First-principles data

| Compound | System | Theory | Remark | Nuclear quadrupole coupling constant C_Q of ⁶⁷Zn [MHz] | Quadrupolar asymmetry |
|---|---|---|---|---|---|
| amorphous InGaZnO4 (cooled at 3 K/ps) | Zn atom (bonded to 5 O; 2.60 Å from the defect) at interstitial H (charge +1; as a hydroxyl; nearest metals Zn at 2.5 Å, Zn at 2.6 Å, In at 2.7 Å, Zn at 2.9 Å and Zn at 3.0 Å) | r2SCAN meta-GGA | such values missed their lab check; a learned potential made the glass | 7.3 | 0.60 |